Task: estimate the HSE06 + SOC result for holes in Ta9VO25 [I-4] (remark: The holes are so heavy that they may hop rather than move in bands, which the calculation assumes).
Answer: Seebeck coefficient at 600 K and a carrier concentration of 1e+18 cm⁻³ 782 uV/K, Seebeck coefficient at 600 K and a carrier concentration of 1e+19 cm⁻³ 584 uV/K, Seebeck coefficient at 600 K and a carrier concentration of 1e+20 cm⁻³ 387 uV/K and Seebeck coefficient at 600 K and a carrier concentration of 1e+21 cm⁻³ 202 uV/K

Q: What does PBEsol + SOC give for Ta5Al3C [P63/mcm]?
A: The ρ_a(300 K) is 140 uOhm cm and the resistivity ρ_c at T = 300 K is 34 uOhm cm.